Calculated properties

a free-standing (210) slab of antipolar orthorhombic (Pbca) Hf0.5Zr0.5O2 with 8 cation layers (indexed on a 10.0 × 5.2 × 5.1 Å cell, Hf and Zr in alternate planes, with 3 H2O taken up on each face per 73 Å² cell) was studied in r2SCAN+rVV10 (remark: not checked against measurements), where its tensile surface stress along the 5.06 Å in-plane lattice vector (compression negative) equals -1.24 N/m, its surface stress perpendicular to the 5.06 Å cell edge (tensile positive) equals 0.54 N/m and its surface shear stress magnitude along the 5.06 Å cell vector equals 0.02 N/m.